First-principles data

Formula & Case & Theory & Remark & Absolute IR intensity A per cell (E-field perpendicular to the surface) [km/mol] \\
\hline
Si(111), with one H on each top Si atom & band of the bend of SiH bonded to three Si (18 modes per cell), 1.2 nm² cell & PBEsol & not checked against measurements & 0.0 \\
α-cristobalite SiO$_{2}$(101) surface with 4.9 single silanol groups per nm² & band of the symmetric C-H stretch of CH2 bonded to C and N (the higher in wavenumber of 2 such; one mode per cell) at the reacting site after the step O-H* + Hf(NEtMe)4 → O-Hf(NEtMe)3* + HNEtMe, supercell cross-section 1.6 nm² & r²SCAN+rVV10 & not checked against measurements; the product may have lower forms & 15 \\